## hydroxylated α-Al2O3(0001) (15.3 bridging OH/nm²), band of the O-H stretch of hydrogen-bonded OH bonded to two Al and Ru (one mode per cell) at the reacting site after the step Ru(chd)(CO)3 → Ru(chd)(CO)2* + CO (chd = 1,3-cyclohexadiene), A_cell = 1.4 nm²
GGA-PBEsol results
remark: the product may have lower forms
average length of the bonds undergoing the stretching vibration: 0.998 angstrom

## amorphous InGaZnO4 with 6.9 OH/nm², band of the antisymmetric C-H stretch of CH3 bonded to C (4 modes per cell) at the reacting site before the step O-SiH2(NEt2)* + H2O → O-SiH2(OH)* + HNEt2 (earlier: SiH2(NEt2)2 binds at O-H and loses NEt2 as HNEt2), A_cell = 1.2 nm²
rev-vdW-DF2 results
remark: one small patch, and a learned potential made the glass
average length of the bonds undergoing the stretching vibration: 1.102 angstrom

## α-cristobalite SiO2(101) with 4.9 single silanols per nm², band of the Hf-O stretch of O bonded to Hf and Zr (mixed with the Zr-O stretch of O bonded to Hf and Zr; one mode per cell) at the reacting site after the step Zr-O-H* + HfCl4 → Zr-O-HfCl3* + HCl (earlier: ZrCl4 binds at O-H and loses Cl as HCl, then H2O replaces the grafted group's Cl with OH, releasing HCl (three times)), 1.6 nm² cell
GGA-PBEsol results
remark: the product may have lower forms
average length of the bonds undergoing the stretching vibration: 1.953 angstrom

## (OH + H)/GaAs(110) at full coverage (one OH atop each surface Ga, one H atop each surface As), band of the Mo-Cl stretch of Cl bonded to Mo (mixed with the skeletal bend at Mo bonded to Cl and three O; one mode per cell) at the reacting site after the step O-H* + MoO2Cl2 → O-MoO2Cl* + HCl, A_cell = 1.4 nm²
GGA-PBEsol results
remark: the product may have lower forms
average length of the bonds undergoing the stretching vibration: 2.250 angstrom

## amorphous Si3N4 with 4.3 NH2/nm² and 4.3 NH/nm², band of the C-H stretch of CH3 bonded to N (the 3rd highest in wavenumber of 3 such; one mode per cell) at the reacting site after the step N-H* + Hf(NMe2)4 → N-Hf(NMe2)3* + HNMe2, A_cell = 1.2 nm²
r2SCAN+rVV10 results
remark: one small patch, and a learned potential made the glass; the product may have lower forms
average length of the bonds undergoing the stretching vibration: 1.102 angstrom
Cartesian force constant of the bonded pair projected onto the bond axis: 27.5 eV/Å²

## bare Mo(110), band of the C-H stretch of CH bonded to two C and two Mo (the lower in wavenumber of 2 such; one mode per cell) at the reacting site after the step C5H5* → C5H4* + H* (earlier: Cp is adsorbed alone), 1.1 nm² cell
GGA-PBEsol results
remark: the product may have lower forms
average length of the bonds undergoing the stretching vibration: 1.134 angstrom

## hydroxylated monoclinic HfO2(-111), with 2.3 terminal OH and 2.3 bridging OH per nm², band of the Mo-O stretch of O bonded to Mo (one mode per cell) at the reacting site after the step O-H* + O-MoO2Cl* → (O)2MoO2* + HCl (earlier: MoO2Cl2 binds at O-H and loses Cl as HCl), 1.3 nm² cell
rev-vdW-DF2 results
remark: other bonds also changed, which the equation doesn't show; the product may have lower forms
average length of the bonds undergoing the stretching vibration: 1.696 angstrom

## Ru(0001), with a quarter layer of O in hcp hollows (2×2), band of the symmetric C-H stretch of CH2 bonded to C and Zn (mixed with the C-H stretch of CH3 bonded to C; one mode per cell) at the reacting site after the step ZnEt2 → ZnEt* + Et*, 1.0 nm² cell
r2SCAN+rVV10 results
remark: the product may have lower forms
average length of the bonds undergoing the stretching vibration: 1.095 angstrom
Cartesian force constant of the bonded pair projected onto the bond axis: 29.5 eV/Å²